First-principles data

Formula  Space group  Theory  E_form [eV per atom]  expt.
α-Al2O3  R-3c  PBE0  -3.17  formation enthalpy -1669.8 kJ/mol, or -3.4613 eV/atom (α, 298 K)